Calculated properties

SrCaTi2N4 (P4mm, No. 99) by r2SCAN meta-GGA → high-frequency relative permittivity 7.36, ionic dielectric constant 21.8, refraction index 2.71, birefringence Δn 0.153, R (below Eg) 0.213, electronic polarisability 18.1 Å³ per formula unit
Cd3TeS2 (Fdd2, No. 43), at 300 K by r2SCAN+rVV10 → cubic anharmonic force as a percentage of the harmonic force at classical thermal displacements 23, percentage of the inverse lifetime of heat-carrying phonons due to four-phonon collisions 22, percentage of lattice thermal conductivity from wave-like tunnelling 7
double perovskite Ca2ScSbO6, at 600 K by r2SCAN meta-GGA → cubic anharmonic force as a percentage of the harmonic force at classical thermal displacements 21, percentage of the inverse lifetime of heat-carrying phonons due to four-phonon collisions 15, percentage of lattice thermal conductivity from wave-like tunnelling 22
Zn2Ti3O8 (C2/m, No. 12) by r2SCAN meta-GGA → dimensionless Fröhlich coupling strength for electrons 3.24, binding energy of the electron polaron 236 meV, polaronic electron mass 3.3 m₀, αh 3.50, polaron binding energy for holes 262 meV, effective mass of the hole polaron 4.7 m₀